beta-Ga2O3 in C2/m, C at the O position (C_O), charge +4, at a 4-fold site of Ga and a 3-fold site of O, C1 symmetry, atom: the defect's C, with 3 O as neighbours; r²SCAN (remark: further local modes may be missing); Einstein frequency along the stiffest axis (all other atoms fixed) 1268 1/cm; middle principal Einstein frequency of the atom with the rest of the lattice held fixed 1241 1/cm; single-atom vibrational frequency in the softest direction with all other atoms frozen 686 1/cm
α-quartz SiO2 in P3221, Al–H defect pair (Al_Si–H_i), charge 0, C1 symmetry, atom: the defect's H, with 1 O as neighbours; r²SCAN; Einstein frequency along the stiffest axis (all other atoms fixed) 3416 1/cm; middle principal Einstein frequency of the atom with the rest of the lattice held fixed 1133 1/cm; single-atom vibrational frequency in the softest direction with all other atoms frozen 505 1/cm
β-Si3N4, O at the N position (O_N), charge +1, C3h symmetry, atom: the defect's O, with 3 Si as neighbours; r²SCAN; Einstein frequency along the stiffest axis (all other atoms fixed) 606 1/cm; middle principal Einstein frequency of the atom with the rest of the lattice held fixed 605 1/cm; single-atom vibrational frequency in the softest direction with all other atoms frozen 413 1/cm
Si, As–N defect pair (As_Si–N_i), charge 0, Cs symmetry, atom: the defect's N, with 3 Si as neighbours; r²SCAN; Einstein frequency along the stiffest axis (all other atoms fixed) 910 1/cm; middle principal Einstein frequency of the atom with the rest of the lattice held fixed 553 1/cm; single-atom vibrational frequency in the softest direction with all other atoms frozen 247 1/cm
monoclinic HfO2, Ti–N defect pair (Ti_Hf–N_i), charge -1, at a 3-fold site of O, C1 symmetry, atom: the defect's N, with 1 O, 1 Ti and 2 Hf as neighbours; r²SCAN (remark: the structure may be metastable in r2SCAN); Einstein frequency along the stiffest axis (all other atoms fixed) 766 1/cm; middle principal Einstein frequency of the atom with the rest of the lattice held fixed 560 1/cm; single-atom vibrational frequency in the softest direction with all other atoms frozen 438 1/cm
rutile SnO2 in P42/mnm, interstitial H, charge +1, Cs symmetry, atom: the defect's H, with 1 O as neighbours; r²SCAN; Einstein frequency along the stiffest axis (all other atoms fixed) 3260 1/cm; middle principal Einstein frequency of the atom with the rest of the lattice held fixed 1151 1/cm; single-atom vibrational frequency in the softest direction with all other atoms frozen 823 1/cm
4H-SiC in P63mc, C on Si's site next to a vacancy of Si, 4H polytype, charge -1, Cs symmetry, atom: the defect's C, with 4 C as neighbours; r²SCAN (remark: the ground state's spin is unsure); Einstein frequency along the stiffest axis (all other atoms fixed) 763 1/cm; middle principal Einstein frequency of the atom with the rest of the lattice held fixed 679 1/cm; single-atom vibrational frequency in the softest direction with all other atoms frozen 616 1/cm
HfZrO4 in Pc, C on O's site next to N on O's site, polar orthorhombic phase, Hf and Zr in alternate (001) planes, charge +1, at a 4-fold site of O, C1 symmetry, atom: the defect's N, with 1 C, 2 Zr, 2 Hf and 1 O as neighbours; r²SCAN; Einstein frequency along the stiffest axis (all other atoms fixed) 971 1/cm; middle principal Einstein frequency of the atom with the rest of the lattice held fixed 602 1/cm; single-atom vibrational frequency in the softest direction with all other atoms frozen 351 1/cm
monoclinic ZrO2, Sr–H defect pair (Sr_Zr–H_i), charge -1, C1 symmetry, atom: the defect's H, with 1 O and 2 Zr as neighbours; r²SCAN (remark: the structure may be metastable in r2SCAN); Einstein frequency along the stiffest axis (all other atoms fixed) 3344 1/cm; middle principal Einstein frequency of the atom with the rest of the lattice held fixed 1085 1/cm; single-atom vibrational frequency in the softest direction with all other atoms frozen 538 1/cm
AlN, B at the Al position (B_Al), charge 0, C3v symmetry, atom: the defect's B, with 4 N as neighbours; HSE06 at r2SCAN's lattice; Einstein frequency along the stiffest axis (all other atoms fixed) 659 1/cm
α-Al2O3 in R-3c, Si on Al's site next to interstitial H, charge 0, C1 symmetry, atom: the defect's H, with 1 Si as neighbours; r²SCAN (remark: the structure may be metastable in r2SCAN); Einstein frequency along the stiffest axis (all other atoms fixed) 2727 1/cm; middle principal Einstein frequency of the atom with the rest of the lattice held fixed 1124 1/cm; single-atom vibrational frequency in the softest direction with all other atoms frozen 1093 1/cm
cubic Y2O3, Al–vacancy defect pair (Al_Y–V_Y), charge -3, C1 symmetry, atom: the defect's Al, with 4 O as neighbours; r²SCAN; Einstein frequency along the stiffest axis (all other atoms fixed) 514 1/cm; middle principal Einstein frequency of the atom with the rest of the lattice held fixed 449 1/cm; single-atom vibrational frequency in the softest direction with all other atoms frozen 390 1/cm
zinc-blende Si0.5Ge0.5 in F-43m, H–O defect pair (H_i–O_i), an ordered alloy, charge -1, Cs symmetry, atom: the defect's H, with 1 Si as neighbours; r²SCAN; Einstein frequency along the stiffest axis (all other atoms fixed) 1498 1/cm; middle principal Einstein frequency of the atom with the rest of the lattice held fixed 908 1/cm; single-atom vibrational frequency in the softest direction with all other atoms frozen 777 1/cm
Si2N2O in Cmc21, O on N's site, charge -1, C1 symmetry, atom: the defect's O, with 2 Si as neighbours; HSE06 at r2SCAN's lattice; Einstein frequency along the stiffest axis (all other atoms fixed) 973 1/cm
ZnO, Sn–H defect pair (Sn_Zn–H_i), charge +1, Cs symmetry, atom: the defect's H, with 1 O as neighbours; r²SCAN; Einstein frequency along the stiffest axis (all other atoms fixed) 3453 1/cm; middle principal Einstein frequency of the atom with the rest of the lattice held fixed 885 1/cm; single-atom vibrational frequency in the softest direction with all other atoms frozen 809 1/cm
zircon-type HfSiO4, H–H defect pair (H_i–H_i), charge -2, C2 symmetry, atom: the other of the defect's two H, with 2 Si as neighbours; r²SCAN; Einstein frequency along the stiffest axis (all other atoms fixed) 2050 1/cm; middle principal Einstein frequency of the atom with the rest of the lattice held fixed 1358 1/cm; single-atom vibrational frequency in the softest direction with all other atoms frozen 1016 1/cm
bixbyite In2O3 in Ia-3, Al–H defect pair (Al_In–H_i), charge +1, C1 symmetry, atom: the defect's H, with 1 O as neighbours; r²SCAN; Einstein frequency along the stiffest axis (all other atoms fixed) 3323 1/cm; middle principal Einstein frequency of the atom with the rest of the lattice held fixed 971 1/cm; single-atom vibrational frequency in the softest direction with all other atoms frozen 808 1/cm
InP, B at the In position (B_In), charge 0, Td symmetry, atom: the defect's B, with 4 P as neighbours; r²SCAN; Einstein frequency along the stiffest axis (all other atoms fixed) 457 1/cm; middle principal Einstein frequency of the atom with the rest of the lattice held fixed 457 1/cm; single-atom vibrational frequency in the softest direction with all other atoms frozen 456 1/cm
CuAu-type In0.5Ga0.5As, C at the As position (C_As), In and Ga in alternate (001) planes (the real alloy is mostly random), charge -1, C2v symmetry, atom: the defect's C, with 2 Ga and 2 In as neighbours; r²SCAN; Einstein frequency along the stiffest axis (all other atoms fixed) 536 1/cm; middle principal Einstein frequency of the atom with the rest of the lattice held fixed 519 1/cm; single-atom vibrational frequency in the softest direction with all other atoms frozen 502 1/cm